Compound	Symmetry	Theory	Enthalpy of formation [eV per atom]
MgAg$_{6}$F$_{12}$	R-3, #148	r2SCAN	-1.68